{"compound": "ordered NaCl0.75Br0.25", "space_group": "I4/mmm", "method": "PBEsol+D3(BJ)", "reciprocal of the direction-averaged inverse hole effective mass [m_e]": 1.780}
{"compound": "Mo4SSe5Te2", "space_group": "P3m1", "system": "+1.6% biaxial strain in the (0001) plane, other dimensions held", "method": "PBE+D3(BJ)", "remark": "doubtful: the gap is so narrow that the bands may be inverted", "reciprocal of the direction-averaged inverse hole effective mass [m_e]": 0.879}
{"compound": "Ba2 La1 Nb1 O6", "space_group": "Pmm2", "method": "DFT (PBEsol)", "remark": "doubtful", "reciprocal of the direction-averaged inverse hole effective mass [m_e]": 2.413}
{"compound": "Ca3PCl3", "space_group": "Pm-3m", "method": "rSCAN", "reciprocal of the direction-averaged inverse hole effective mass [m_e]": 0.490}
{"compound": "gamma-TaNO", "system": "uniaxial ε_[100] = +1.6%, ε⊥ = 0", "method": "DFT (PBEsol)", "reciprocal of the direction-averaged inverse hole effective mass [m_e]": 1.132, "strain energy Es [meV atom⁻¹]": 3.500, "axial stress under uniaxial loading (tensile positive) [GPa]": 5.456}
{"compound": "K1 O6 Sc1 Ti2", "space_group": "P4/mmm", "method": "DFT (PBE)", "remark": "doubtful", "reciprocal of the direction-averaged inverse hole effective mass [m_e]": 1.158}
{"compound": "Ta2O5", "space_group": "Pmmn", "system": "-3% uniaxial strain along [001]", "method": "DFT (PBEsol)", "reciprocal of the direction-averaged inverse hole effective mass [m_e]": 1.872, "strain energy Es [meV atom⁻¹]": 28.11, "axial stress under uniaxial loading (tensile positive) [GPa]": -20.39}
{"compound": "Y2AlBN4", "space_group": "Cm", "system": "at 5 GPa", "method": "GLLB-SC", "reciprocal of the direction-averaged inverse hole effective mass [m_e]": 1.771}